F-adsorbed Al(100) (θ = 25.1 F/nm², initially adsorbate-free surface), reaction HF(g) → F(surface) + 1/2 H2(g), cell area 1.27 nm²; r2SCAN+rVV10 (remark: this method missed its lab check; a rebuilt layer, which a real surface needn't reach); ΔE_r averaged over coverage from 0 to this value: -2.20 eV
amorphous-phase In₂O₃, O atom (bonded to 3 In; 1.84 Å from the defect) at interstitial H (charge +1; as a hydroxyl; nearest metals In at 2.7 Å, In at 2.7 Å, In at 2.8 Å, In at 3.1 Å and In at 3.3 Å); r2SCAN (remark: not checked against measurements; a learned potential made the glass; includes a lasting rearrangement of the glass; without the cell's charged background, about 0.2 eV higher per unit of positive charge; with the core hole its sign may differ); initial-state ΔBE(O 1s) vs. the O mean in the defect-free film: -0.36 eV; O 1s binding energy shift in the initial-state approximation, relative to the same atom without the defect: 0.19 eV
Ti(cyclo[CCHCHCHCH])Cl3 adsorbed on Si-terminated TiSi(210) (axes b < c < a); rev-vdW-DF2 (remark: a bond is so stretched that an adsorbate may be little more than its pieces); q_Bader(ads): -1.74 e; work function shift on adsorption at 1 adsorbate per 0.97 nm²: -0.11 eV; highest-frequency harmonic mode of the adsorbate: 3140 cm⁻¹
gas-phase ion-pair formation e⁻ + ZnCl2(PMe3) → ZnCl2⁻ + PMe3⁺ + e⁻; PBE0-D3(BJ)//ωB97X-D3(BJ) (remark: not checked against measurements); E_th (thermochemical, 0 K): 7.57 eV
Ru-for-W substitution in amorphous W₃₉Si₂₃N₃₈, mean value over the sites sampled; PBEsol on r2SCAN geometries (remark: not checked against measurements; a learned potential made the glass; some hops differ from the host atom's; sites were chosen for an easy hop of the host's atom); E_b(solute–V_W), neighbouring pair, positive for attraction: -0.08 eV; vacancy-hop activation energy relative to W self-diffusion (migration barrier difference minus binding energy): -0.17 eV
rocksalt-structured MgO/BeO superlattice with (001) interfaces, period of 7 + 1 cation layers, stress-free P21 structure, a ≤ b in pseudocubic notation; r2SCAN+rVV10 (remark: not checked against measurements; functionals give different space groups); a: 4.191 Å; unit cell parameter b: 4.197 Å; unit-cell dimension c: 4.119 Å; volume per formula unit: 18.12 Å3; maximum angular distortion of the unit cell from 90°: 0.5 degrees
hexagonal CdS (cadmium sulphide) (No. 186), substitutional Ag solute on the Cd site at the (0001) deformation fault (I2), net charge -1 e; r2SCAN; QTAIM charge of Ag in the site adjacent to the fault plane: 0.42 e; nearest-neighbour distance of Ag at the site closest to the fault plane: 2.551 Å; net atomic charge of Ag from Bader analysis, far from the fault: 0.42 e; shortest bond length of Ag in the bulk-like region away from the fault: 2.549 Å
the gas-phase dissociation CoCp(CO)(N2)⁺ → CoCp(CO)⁺ + N2; ωB97M-V//ωB97X-D3(BJ) (remark: not checked against measurements; the double hybrid and the other functionals disagree; a ground state's spin is unsure); 0 K dissociation energy: 0.77 eV
(101)[010] symmetric tilt grain boundary in C11b WSi2, stretched perpendicular to the GB plane at 0 K, in-plane lattice parameters fixed, bicrystal of 24 sites, 3.2 Å minimum width, GBs 12 Å apart, energy cutoff of 450 eV, strain measured from the undoped bicrystal length, tension taken as positive; PBEsol; σ_n at ε = 0%: 0.5 GPa; σ_n at ε = 3%: 13.0 GPa; σ_n at ε = 6%: 23.0 GPa; σ_n at ε = 9%: 30.5 GPa; σ_n at ε = 12%: 35.6 GPa; σ_n at ε = 15%: 38.4 GPa
polar orthorhombic (Pca21) Hf0.5Zr0.5O2 with Sm on 6.25% of the cation sites and compensating vacancies on 1.56% of the O sites, stress-free, one quasi-random Hf15Zr15Sm2O63 cell, single domain, axis 1 the long one and 3 along the polarization as counted from fluorite; r2SCAN+rVV10; clamped-ion piezoelectric constant e33: 0.60 C/m²; internal-strain term of e33: -2.17 C/m²; unrelaxed-ion elastic constant C33: 426 GPa
Zn vacancy decorated with 2 H near the a-HfO₂/a-InGaZn₄O₇ heterointerface, 2.2 Å from interface 1 on the amorphous InGaZn₄O₇ side; r2SCAN (remark: one site in one model; the defect moves or rebonds away from this site; includes a wider rearrangement of the stack; not checked against measurements); binding energy of 2 H relative to free atoms (positive = bound), in charge state 0 before and after: 8.91 eV
wurtzite-type AlN with zinc substituted on 8.33% and zirconium on 8.33% of the cation sites, zero external stress, random alloy modelled by one Al₄₀Zn₄Zr₄N₄₈ SQS; r2SCAN (remark: the same calculation in r2SCAN+rVV10 missed its lab check); ordinary component of the high-frequency dielectric tensor, E ⊥ c: 4.68; high-frequency dielectric constant parallel to the c axis: 4.95
OH-terminated amorphous Al₂O₃ (7.2 OH nm⁻²), surface Al atom (bonded to 3 O, and to S of the adsorbate; 1.7 Å below the adsorbate-free surface's top heavy atom) beside reacted atomic S (turned into HOS (with OH from the slab, on Al)), 0.90 nm⁻² coverage; r2SCAN ΔSCF on r2SCAN+rVV10 geometries (remark: its lab check passed, but had no case like this; one small patch, and a learned potential made the glass; the surface is metastable, as it has a lower form; its calibration, in a metal, may not carry over; other products may be lower); E_B(Al 2p3/2) (adsorbate-free surface E_vac = 0, calibrated to one experimental line): 79.64 eV
gaseous CH2(SiH3)2, name: 1,3-disilapropane; B2GP-PLYP-D3(BJ)//ωB97X-D3(BJ); vertical ionization energy: 10.95 eV; adiabatic ionization energy: 9.91 eV
O_i point defect near the interface of a-HfO₂ on a-InGaZnO₄, 0.5 Å into the amorphous HfO2 from interface 1, bonded to 1 Hf + 1 O + 1 Zn at charge 0, bonded to 1 Hf + 1 In + 1 Zn at charge -2; HSE06 (remark: one site in one model; one charge is only metastable; its depth differs with its charge; this method missed its lab check); E_t − E_v (0/-1), a-InGaZnO₄: 2.65 eV; trap depth below the conduction band of amorphous InGaZnO₄, 0/-1 transition: -0.03 eV; E_t − E_v (0/-1), a-HfO₂: 2.37 eV; trap depth below the conduction band of amorphous HfO₂, 0/-1 transition: 3.18 eV
clean CoSi₂(111) with the surface stacking sequence Si/Co/Si, S atom (bonded to H and C, and to Co of the surface) of intact adsorbed MeSH, 0.91 nm⁻² coverage; PBEsol ΔSCF on r2SCAN+rVV10 geometries (remark: not checked against measurements); core-level S 2p3/2 binding-energy shift (relative to S bonded to H and C in gaseous MeSH, after adding the adsorbate-free surface's work function): -0.62 eV